Relaxed structures from a DFT study of an In vacancy near the interface of pseudomorphic In0.5Ga0.5As on InP(001)

They can include metastable forms and reference structures, such as a clean host or a free molecule. Learned potentials proposed many of the starting structures, and made any amorphous part.

A periodic cell (As112Ga48In143P80, net moment 1 μB), relaxed in HSE06:
383
Lattice="11.8138 11.8138 0 -11.8138 11.8138 0 0 0 35.5036" pbc="T T T"
As -1.524 1.556 0.734
As 1.541 4.326 0.715
As -7.426 7.46 0.732
As -1.52 7.451 0.708
As 4.379 7.46 0.733
As -4.361 10.228 0.709
As 1.547 10.226 0.729
As 7.452 10.232 0.738
As -7.437 13.371 0.717
As -1.524 13.362 0.732
As 4.387 13.362 0.731
As -4.365 16.138 0.734
As 1.551 16.134 0.732
As 7.457 16.135 0.729
As -1.524 19.275 0.738
As 1.546 22.049 0.733
Ga -2.943 2.942 2.221
In -5.891 5.892 2.167
In 0.009 5.893 2.161
Ga -8.849 8.849 2.216
Ga -2.941 8.844 2.198
Ga 2.961 8.847 2.221
In -11.805 11.803 2.171
In -5.898 11.799 2.151
In 0.011 11.795 2.167
In 5.917 11.801 2.176
Ga -8.855 14.758 2.208
Ga -2.944 14.753 2.216
Ga 2.967 14.751 2.218
In -5.9 17.709 2.171
In 0.014 17.704 2.17
Ga -2.944 20.663 2.224
As -1.59 4.449 3.664
As 4.31 4.445 3.661
As -4.299 7.355 3.657
As 1.598 7.351 3.663
As -1.595 10.346 3.656
As -7.495 10.355 3.658
As 4.313 10.352 3.668
As 10.222 10.355 3.668
As -10.211 13.264 3.661
As -4.308 13.255 3.656
As 1.602 13.257 3.663
As 7.509 13.262 3.669
As -1.592 16.258 3.663
As 4.318 16.259 3.663
As -4.307 19.167 3.666
As 1.604 19.167 3.663
In 0.005 2.949 5.114
In -5.899 8.855 5.109
In 0.001 8.853 5.114
In 5.91 8.854 5.118
Ga -2.951 11.805 5.149
In -5.905 14.759 5.108
In 0.005 14.759 5.114
In 5.912 14.763 5.119
In 0.006 20.668 5.114
Ga -2.948 5.905 5.156
Ga 2.954 5.901 5.155
Ga -8.854 11.811 5.151
Ga 2.955 11.808 5.159
Ga 8.865 11.811 5.16
Ga -2.95 17.715 5.155
Ga 2.96 17.715 5.155
As -4.323 4.427 6.61
As 1.582 4.423 6.609
As -1.586 7.393 6.612
As 4.319 7.39 6.608
As -10.228 10.331 6.604
As -4.323 10.328 6.606
As 1.579 10.328 6.608
As 7.489 10.33 6.608
As -7.492 13.298 6.606
As -1.587 13.294 6.603
As 4.321 13.299 6.61
As 10.23 13.301 6.61
As -4.326 16.234 6.602
As 1.584 16.236 6.605
As -1.585 19.204 6.606
As 4.326 19.206 6.605
In 0.001 0.002 8.079
Ga -2.954 2.959 8.084
Ga 2.952 2.956 8.08
In -5.907 5.912 8.085
In -0.002 5.909 8.083
In 5.905 5.906 8.077
Ga -8.86 8.864 8.078
Ga -2.957 8.865 8.085
Ga 2.949 8.863 8.082
Ga 8.859 8.863 8.079
In -5.908 11.815 8.078
In -0.005 11.815 8.083
In 5.905 11.816 8.082
Ga -2.957 14.768 8.076
Ga 2.95 14.771 8.083
In -0.001 17.722 8.078
As 10.217 10.345 9.549
As -4.323 13.298 9.55
As -1.599 16.25 9.547
As -4.323 19.204 9.547
As 1.586 19.206 9.547
As -1.597 4.44 9.558
As 4.309 4.437 9.552
As -4.323 7.395 9.56
As 1.583 7.391 9.556
As -7.504 10.345 9.551
As -1.601 10.346 9.559
As 4.307 10.345 9.553
As -10.227 13.298 9.551
As 1.582 13.299 9.553
As 7.491 13.3 9.552
As 4.308 16.253 9.554
In -0.004 2.962 11.027
Ga -2.96 5.92 11.032
Ga 2.947 5.915 11.025
In -5.916 8.875 11.033
In -0.009 8.868 11.031
In 5.9 8.868 11.022
Ga -8.867 11.824 11.024
Ga -2.966 11.828 11.03
Ga 2.944 11.825 11.026
Ga 8.854 11.823 11.022
In -5.914 14.776 11.024
In -0.011 14.778 11.026
In 5.899 14.778 11.027
Ga -2.961 17.73 11.019
Ga 2.943 17.734 11.025
In -0.007 20.683 11.021
As 1.577 4.45 12.5
As -4.335 4.452 12.5
As -1.596 7.392 12.509
As 4.313 7.389 12.495
As -10.242 10.36 12.493
As -4.341 10.369 12.508
As 1.572 10.36 12.499
As 7.479 10.359 12.492
As -7.501 13.297 12.498
As -1.601 13.303 12.501
As 4.308 13.3 12.498
As 10.22 13.295 12.495
As -4.335 16.268 12.493
As 1.566 16.272 12.497
As -1.598 19.204 12.491
As 4.306 19.208 12.499
Ga -2.963 2.966 13.948
Ga 2.944 8.876 13.948
Ga 8.848 8.876 13.945
Ga 2.935 14.79 13.948
In -0.012 0.013 13.99
Ga 2.947 2.967 13.955
In -5.922 5.925 13.99
In -0.006 5.92 13.997
In 5.898 5.925 13.989
Ga -8.88 8.88 13.952
Ga -2.971 8.885 13.957
In -5.925 11.841 14.009
In -0.016 11.832 13.989
In 5.895 11.83 13.987
Ga -2.97 14.793 13.955
In -0.02 17.741 13.994
As -1.607 4.418 15.441
As 4.304 4.427 15.443
As -4.332 7.43 15.442
As 1.593 7.423 15.444
As -7.532 10.336 15.449
As -1.615 10.343 15.447
As 4.294 10.335 15.437
As 10.199 10.333 15.437
As -10.23 13.327 15.441
As 1.571 13.342 15.436
As 7.489 13.331 15.436
As 4.284 16.25 15.439
As -4.327 19.246 15.439
As 1.566 19.251 15.445
As -4.332 13.355 15.456
As -1.626 16.256 15.451
In -0.011 2.962 16.94
Ga -2.968 5.926 16.876
Ga 2.954 5.925 16.893
In -5.936 8.88 16.941
In -0.011 8.881 16.93
In 5.895 8.89 16.937
Ga -8.891 11.83 16.905
Ga 2.93 11.839 16.874
Ga 8.84 11.829 16.887
Ga -2.974 11.851 16.892
In -0.027 14.797 16.934
In 5.889 14.793 16.922
Ga -2.979 17.761 16.907
Ga 2.923 17.752 16.885
In -5.913 14.821 16.971
In -0.03 20.702 16.952
As 4.34 13.235 18.349
As -4.389 4.546 18.356
As 1.531 4.534 18.366
As -1.538 7.301 18.36
As 4.371 7.32 18.381
As -4.383 10.443 18.366
As -10.332 10.462 18.406
As 1.516 10.455 18.363
As 7.421 10.457 18.378
As -7.448 13.216 18.37
As 10.263 13.208 18.374
As -1.574 13.255 18.384
As -4.405 16.422 18.429
As 1.491 16.381 18.371
As 4.324 19.142 18.383
As -1.585 19.162 18.404
In -2.971 2.971 19.916
In 2.953 2.972 19.925
In -2.959 8.868 19.914
In 2.943 8.888 19.925
In 2.919 14.803 19.905
In -5.929 5.934 19.952
In -0.003 5.917 19.971
In 8.817 8.913 19.993
In -5.915 11.826 19.97
In -0.033 11.841 19.951
In 11.737 11.822 20.041
In 5.871 11.858 19.959
In -2.976 14.84 19.963
In -0.043 17.765 19.985
In 2.893 20.697 19.958
In 5.909 6.033 20.076
P 1.47 1.505 21.421
P -1.47 4.408 21.415
P -4.438 7.407 21.408
P 1.475 7.412 21.418
P -7.386 10.322 21.422
P -1.474 10.32 21.409
P 4.409 10.36 21.408
P -4.441 13.326 21.424
P 1.412 13.365 21.392
P 7.346 13.35 21.397
P -7.372 16.245 21.427
P 4.392 16.272 21.396
P 10.209 10.393 21.547
P -1.525 16.331 21.492
P 1.379 19.265 21.485
P 7.299 7.608 21.599
In 2.912 11.866 22.822
In 0.003 2.954 22.913
In -2.959 5.9 22.866
In 2.963 5.922 22.883
In -5.905 8.86 22.9
In 0.003 8.868 22.906
In -8.862 11.824 22.873
In -2.955 11.815 22.864
In -5.912 14.778 22.913
In -0.037 14.809 22.91
In 5.862 14.797 22.864
In 2.919 17.75 22.872
In -3.025 17.847 22.954
In -0.102 20.742 22.982
In 8.614 11.833 23.076
In 5.875 9.189 23.184
P -1.481 7.373 24.348
P 1.502 10.342 24.343
P 4.443 13.259 24.3
P 7.392 16.227 24.34
P 1.489 4.441 24.363
P 4.437 7.397 24.365
P -10.314 10.33 24.372
P -4.419 10.338 24.354
P -7.383 13.282 24.368
P -1.476 13.276 24.354
P 10.333 13.277 24.356
P -4.41 16.244 24.375
P 1.48 16.252 24.365
P 4.436 19.18 24.353
P -1.564 19.285 24.622
In 6.113 11.493 25.253
In -0.009 5.898 25.823
In -8.832 8.843 25.832
In -2.947 8.85 25.823
In 2.963 8.851 25.845
In -5.896 11.804 25.826
In 0.017 11.794 25.811
In -2.939 14.744 25.833
In 2.988 14.725 25.798
In 8.854 14.727 25.828
In -8.858 14.767 25.829
In 5.926 17.697 25.81
In -5.848 17.777 25.796
In -0.048 23.566 25.791
In 0.035 17.688 25.9
P -2.9 20.622 25.855
P 4.57 10.353 27.132
P 7.342 13.085 27.072
P -4.154 19.276 27.19
P -1.55 21.871 27.185
P -1.482 4.408 27.286
P -4.423 7.365 27.289
P 1.472 7.37 27.295
P -7.365 10.324 27.302
P -1.464 10.325 27.29
P -10.363 13.239 27.278
P 1.52 13.248 27.277
P -4.42 13.275 27.302
P -1.43 16.176 27.318
P 4.473 16.189 27.272
P -7.333 16.271 27.279
P 1.549 19.148 27.318
In 8.817 11.721 28.637
In 5.959 14.62 28.641
In -0.002 2.927 28.745
In 2.97 5.9 28.749
In 5.985 8.891 28.652
In 3.058 11.754 28.677
In -2.949 5.881 28.76
In -5.888 8.839 28.765
In 0.007 8.845 28.765
In -8.856 11.798 28.757
In -2.937 11.794 28.767
In 0.059 14.7 28.777
In -5.894 14.763 28.757
In -2.858 17.688 28.774
In 3.022 17.653 28.777
In 0.034 20.574 28.771
P 10.318 13.202 30.14
P 1.494 4.4 30.211
P -7.356 7.356 30.239
P -1.476 7.369 30.231
P 4.508 7.391 30.151
P -4.411 10.312 30.238
P 1.541 10.314 30.185
P 7.422 10.291 30.222
P 4.467 13.248 30.2
P -7.381 13.287 30.224
P -1.455 13.264 30.241
P 7.39 16.147 30.163
P -4.396 16.236 30.213
P 1.52 16.195 30.242
P 1.481 22.111 30.21
P -1.438 19.159 30.282
In 0.014 5.883 31.672
In -2.94 8.837 31.725
In 3.008 8.838 31.67
In -5.897 11.801 31.68
In 0.05 11.776 31.669
In 5.934 11.779 31.674
In 3.001 14.717 31.709
In 8.874 14.702 31.663
In -8.854 14.754 31.715
In -2.928 14.753 31.713
In -5.883 17.717 31.666
In 0.048 17.669 31.718
In 5.941 17.651 31.655
In -2.931 20.648 31.735
In 2.966 20.643 31.711
In -0.005 23.597 31.66
P -1.467 4.403 33.137
P 1.508 7.348 33.141
P -4.425 7.319 33.159
P -7.371 10.338 33.166
P -1.442 10.337 33.166
P 4.46 10.329 33.169
P -10.345 13.245 33.155
P 1.502 13.239 33.174
P 7.401 13.238 33.168
P -4.422 13.26 33.168
P -1.452 16.234 33.192
P 4.462 16.229 33.173
P -7.361 16.258 33.159
P -4.42 19.154 33.184
P 1.499 19.154 33.192
P -1.453 22.151 33.184
In 0.005 2.932 34.617
In -5.896 8.829 34.611
In 0.03 8.835 34.612
In 5.922 8.841 34.637
In 0.026 14.733 34.633
In 5.933 14.736 34.628
In -5.895 14.758 34.621
In 0.018 20.653 34.638
In -2.935 5.869 34.655
In 2.968 5.895 34.665
In -8.857 11.797 34.664
In -2.932 11.798 34.661
In 2.978 11.784 34.675
In 8.876 11.794 34.682
In -2.936 17.7 34.685
In 2.985 17.691 34.679

A periodic cell (As112Ga48In143P80, charge -1), relaxed in HSE06:
383
Lattice="11.8138 11.8138 0 -11.8138 11.8138 0 0 0 35.5036" pbc="T T T"
As -1.522 1.556 0.733
As 1.546 4.327 0.715
As -7.425 7.459 0.733
As -1.516 7.454 0.709
As 4.383 7.461 0.733
As -4.358 10.23 0.711
As 1.551 10.227 0.728
As 7.455 10.232 0.736
As -7.433 13.371 0.717
As -1.52 13.365 0.733
As 4.39 13.363 0.73
As -4.361 16.138 0.733
As 1.553 16.134 0.732
As 7.459 16.135 0.728
As -1.521 19.274 0.737
As 1.548 22.047 0.732
Ga -2.941 2.942 2.219
In -5.89 5.891 2.166
In 0.012 5.893 2.159
Ga -8.847 8.848 2.215
Ga -2.938 8.844 2.198
Ga 2.964 8.848 2.219
In -11.803 11.802 2.168
In -5.895 11.8 2.151
In 0.014 11.795 2.166
In 5.919 11.8 2.173
Ga -8.852 14.758 2.206
Ga -2.941 14.754 2.216
Ga 2.97 14.751 2.216
In -5.897 17.708 2.168
In 0.015 17.704 2.167
Ga -2.942 20.663 2.221
As -1.589 4.448 3.663
As 4.313 4.445 3.661
As -4.298 7.354 3.657
As 1.601 7.351 3.663
As -1.592 10.347 3.657
As -7.494 10.355 3.658
As 4.315 10.352 3.668
As 10.223 10.354 3.667
As -10.209 13.263 3.66
As -4.306 13.256 3.657
As 1.605 13.257 3.663
As 7.511 13.261 3.668
As -1.59 16.258 3.664
As 4.32 16.258 3.663
As -4.305 19.167 3.666
As 1.605 19.167 3.663
In 0.006 2.948 5.114
In -5.898 8.854 5.108
In 0.003 8.852 5.114
In 5.911 8.854 5.117
Ga -2.949 11.805 5.15
In -5.903 14.759 5.109
In 0.006 14.758 5.113
In 5.913 14.762 5.119
In 0.006 20.667 5.113
Ga -2.947 5.905 5.155
Ga 2.956 5.901 5.155
Ga -8.853 11.811 5.151
Ga 2.957 11.808 5.159
Ga 8.865 11.81 5.159
Ga -2.949 17.715 5.154
Ga 2.961 17.715 5.154
As -4.322 4.426 6.61
As 1.583 4.423 6.609
As -1.586 7.392 6.612
As 4.319 7.39 6.609
As -10.229 10.331 6.603
As -4.323 10.328 6.606
As 1.58 10.329 6.609
As 7.49 10.331 6.609
As -7.491 13.298 6.606
As -1.586 13.295 6.604
As 4.321 13.298 6.611
As 10.23 13.301 6.61
As -4.325 16.235 6.603
As 1.585 16.236 6.605
As -1.585 19.205 6.606
As 4.326 19.206 6.605
In 0 0.001 8.08
Ga -2.955 2.959 8.085
Ga 2.952 2.956 8.081
In -5.908 5.911 8.085
In -0.002 5.908 8.085
In 5.905 5.906 8.079
Ga -8.861 8.864 8.077
Ga -2.957 8.864 8.086
Ga 2.949 8.862 8.084
Ga 8.858 8.863 8.08
In -5.908 11.814 8.079
In -0.005 11.814 8.085
In 5.905 11.815 8.084
Ga -2.956 14.769 8.077
Ga 2.95 14.771 8.084
In -0.001 17.721 8.078
As 10.215 10.344 9.55
As -4.324 13.3 9.549
As -1.6 16.251 9.548
As -4.324 19.205 9.549
As 1.584 19.207 9.547
As -1.599 4.439 9.559
As 4.309 4.436 9.552
As -4.325 7.395 9.56
As 1.583 7.391 9.557
As -7.506 10.344 9.55
As -1.602 10.346 9.56
As 4.306 10.345 9.555
As -10.229 13.298 9.551
As 1.581 13.3 9.554
As 7.49 13.3 9.553
As 4.307 16.253 9.555
In -0.007 2.961 11.03
Ga -2.963 5.919 11.034
Ga 2.946 5.915 11.028
In -5.92 8.874 11.034
In -0.01 8.869 11.034
In 5.899 8.868 11.026
Ga -8.87 11.822 11.025
Ga -2.968 11.83 11.03
Ga 2.943 11.825 11.029
Ga 8.851 11.823 11.025
In -5.915 14.776 11.027
In -0.012 14.779 11.028
In 5.897 14.777 11.03
Ga -2.962 17.731 11.022
Ga 2.94 17.734 11.026
In -0.009 20.682 11.024
As 1.575 4.449 12.5
As -4.338 4.453 12.501
As -1.599 7.392 12.508
As 4.311 7.389 12.497
As -10.246 10.36 12.494
As -4.347 10.372 12.503
As 1.57 10.361 12.5
As 7.477 10.36 12.495
As -7.504 13.295 12.496
As -1.603 13.305 12.502
As 4.306 13.3 12.501
As 10.216 13.294 12.497
As -4.337 16.269 12.494
As 1.562 16.274 12.498
As -1.6 19.205 12.493
As 4.301 19.207 12.501
Ga 2.944 2.964 13.956
In -0.01 5.918 13.998
In 5.897 5.925 13.996
Ga -2.978 8.888 13.952
Ga 2.943 8.877 13.953
Ga 8.845 8.876 13.952
In -5.931 11.839 14.013
In -0.018 11.834 13.992
In 5.892 11.829 13.995
In 11.796 11.824 13.996
Ga -2.971 14.796 13.959
Ga 2.932 14.792 13.951
Ga 8.845 14.779 13.953
In -0.024 17.742 14
In 5.885 17.738 13.994
Ga 2.927 20.692 13.957
As -1.611 4.418 15.44
As 4.301 4.423 15.441
As -4.339 7.436 15.436
As 1.589 7.422 15.441
As -1.623 10.344 15.44
As 4.292 10.334 15.442
As 10.194 10.332 15.442
As -10.234 13.326 15.441
As 1.568 13.345 15.438
As 7.485 13.331 15.442
As 4.28 16.25 15.443
As -4.331 19.247 15.444
As -7.539 10.335 15.451
As -4.335 13.353 15.453
As -1.63 16.26 15.456
As 1.557 19.255 15.451
In -0.017 2.958 16.944
Ga -2.976 5.931 16.87
Ga 2.951 5.922 16.893
In -5.942 8.881 16.945
In -0.021 8.881 16.922
Ga -8.903 11.825 16.912
Ga 2.927 11.842 16.88
Ga 8.834 11.826 16.899
Ga -2.977 11.852 16.894
In -0.03 14.8 16.939
In 5.882 14.791 16.932
Ga -2.982 17.766 16.921
Ga 2.917 17.754 16.89
In 5.893 8.89 16.951
In -5.915 14.817 16.971
In -0.041 20.702 16.969
As -4.394 4.557 18.347
As 1.502 10.454 18.349
As 1.525 4.532 18.362
As -1.546 7.302 18.352
As 4.363 7.313 18.378
As -4.385 10.442 18.366
As -10.352 10.471 18.421
As 7.416 10.457 18.389
As -7.45 13.209 18.363
As 4.341 13.229 18.358
As 10.258 13.209 18.376
As -1.578 13.255 18.385
As -4.412 16.416 18.426
As 1.486 16.385 18.376
As 4.317 19.148 18.385
As -1.604 19.177 18.426
In 2.947 2.962 19.918
In -2.959 8.867 19.918
In 2.935 8.894 19.914
In 2.918 14.803 19.909
In 8.827 14.789 19.911
In -5.933 5.937 19.953
In -0.012 5.919 19.967
In 8.798 8.928 20.042
In -5.919 11.825 19.973
In -0.031 11.841 19.953
In 5.87 11.853 19.988
In -2.978 14.842 19.966
In -0.051 17.771 19.991
In 2.88 20.701 19.963
In 5.906 6.03 20.079
In 11.699 11.814 20.074
P 1.465 1.503 21.415
P -1.471 4.409 21.405
P -4.437 7.405 21.41
P 1.47 7.406 21.406
P -7.389 10.322 21.424
P -1.47 10.317 21.41
P 4.409 10.321 21.399
P -4.442 13.323 21.425
P 1.417 13.357 21.393
P 7.365 13.352 21.391
P -7.38 16.231 21.415
P 4.389 16.279 21.395
P -1.525 16.328 21.497
P 1.367 19.273 21.493
P 7.264 7.598 21.609
P 10.155 10.437 21.603
In 2.937 11.85 22.81
In 5.867 14.789 22.849
In 0.017 2.971 22.911
In -2.957 5.891 22.87
In 2.936 5.891 22.872
In -5.906 8.858 22.901
In 0.015 8.864 22.908
In -8.87 11.826 22.875
In -2.951 11.813 22.864
In -5.919 14.777 22.912
In -0.029 14.805 22.91
In -3.041 17.85 22.946
In 2.913 17.752 22.873
In -0.127 20.764 22.977
In 8.568 11.898 23.227
In 5.821 9.143 23.266
P -1.478 7.372 24.346
P 1.517 10.334 24.34
P 4.482 13.225 24.287
P 7.398 16.216 24.341
P -1.429 1.515 24.368
P 1.483 4.438 24.372
P 4.378 7.324 24.368
P -10.318 10.33 24.373
P -4.418 10.337 24.355
P -7.386 13.281 24.37
P -1.469 13.27 24.355
P -4.411 16.237 24.374
P 1.493 16.24 24.37
P 4.437 19.178 24.355
P -1.574 19.287 24.617
In 6.273 11.436 25.055
In 2.953 2.954 25.834
In -0.002 5.907 25.83
In 5.953 5.953 25.79
In -8.834 8.843 25.828
In -2.942 8.848 25.823
In -5.897 11.803 25.825
In 0.034 11.788 25.806
In 11.768 11.767 25.79
In -2.936 14.74 25.828
In 3.023 14.694 25.783
In 5.932 17.686 25.806
P -2.909 20.626 25.849
In 2.997 8.859 25.854
In 8.862 14.72 25.851
In 0.035 17.687 25.888
P 4.621 10.391 27.084
P 7.329 13.089 27.073
P -4.164 19.278 27.182
P -1.557 21.88 27.18
P -1.476 4.423 27.297
P -4.42 7.363 27.289
P 1.48 7.382 27.298
P -7.365 10.323 27.303
P -1.456 10.325 27.289
P -10.356 13.24 27.29
P 1.537 13.239 27.275
P -4.418 13.273 27.303
P -1.427 16.174 27.314
P 4.481 16.18 27.272
P -7.332 16.262 27.29
P 1.547 19.147 27.314
In 5.97 8.914 28.63
In 8.806 11.746 28.629
In 5.986 14.618 28.645
In 0 2.933 28.747
In 2.972 5.906 28.748
In 3.093 11.731 28.653
In -2.944 5.887 28.767
In -5.885 8.837 28.761
In 0.016 8.848 28.767
In -8.852 11.798 28.761
In -2.93 11.791 28.762
In 0.07 14.695 28.762
In -5.892 14.759 28.76
In 3.026 17.648 28.763
In -2.862 17.693 28.759
In 0.026 20.581 28.757
P 4.515 7.395 30.148
P 10.325 13.205 30.146
P 1.5 4.403 30.216
P -7.356 7.354 30.235
P -1.471 7.377 30.238
P -4.407 10.311 30.237
P 1.551 10.321 30.182
P 7.425 10.292 30.215
P -7.375 13.283 30.232
P -1.447 13.265 30.236
P 4.47 13.25 30.196
P -4.391 16.237 30.21
P 1.523 16.194 30.237
P 7.394 16.159 30.176
P 1.481 22.108 30.209
P -1.438 19.16 30.274
In 0.019 5.886 31.673
In -2.936 8.841 31.727
In 3.012 8.839 31.663
In -5.891 11.797 31.681
In 0.059 11.776 31.662
In 5.938 11.781 31.663
In 3.006 14.714 31.699
In 8.879 14.705 31.661
In -8.85 14.755 31.715
In -2.921 14.753 31.705
In -5.88 17.72 31.659
In 0.05 17.67 31.706
In 5.943 17.657 31.659
In 2.967 20.64 31.704
In -2.932 20.651 31.723
In -0.001 23.599 31.657
P -1.461 4.406 33.142
P 1.514 7.351 33.143
P -4.422 7.324 33.165
P -7.369 10.335 33.167
P -1.436 10.342 33.167
P 4.465 10.33 33.166
P -10.34 13.245 33.158
P 1.506 13.242 33.173
P 7.404 13.238 33.166
P -4.415 13.26 33.167
P -1.447 16.235 33.189
P 4.463 16.229 33.173
P -7.354 16.26 33.159
P -4.415 19.155 33.181
P 1.5 19.152 33.189
P -1.451 22.15 33.181
In 0.01 2.932 34.616
In -5.894 8.83 34.613
In 0.035 8.836 34.61
In 5.926 8.841 34.63
In 0.03 14.733 34.629
In 5.936 14.736 34.623
In -5.89 14.758 34.617
In 0.02 20.652 34.632
In -2.932 5.87 34.654
In 2.973 5.896 34.662
In -8.852 11.795 34.662
In -2.926 11.799 34.661
In 2.982 11.784 34.669
In 8.878 11.794 34.676
In -2.933 17.7 34.679
In 2.987 17.69 34.675
